Computed values

Q: What does optB86b-vdW give for rhombohedral AlGeTe2 [#166] (lattice parameters set to InGeTe2 values)?
A: The mean density of states in a window of roughly ±0.2 eV centred on EF is 0.429 states/eV per atom and the mean magnitude of the group velocity on the Fermi surface is 6.960 10⁵ m/s.